Calculations on AlGa6O12Sc (space group R3, rhombohedral) with r2SCAN meta-GGA yield a V/N of 9.8 Å3/atom.
Calculations on P2Th (space group P4/nmm, tetragonal) with r²SCAN+rVV10 yield a V/N of 21.8 Å3/atom.